Calculated properties

We ran r²SCAN on a F$_{i}$ center in 4H-SiC (P6$_3$mc) (4H polytype, charge +1, Cs symmetry, atom: the defect's F, with 1 C and 1 Si as neighbours) and found that its C-F-Si angle is 150 deg.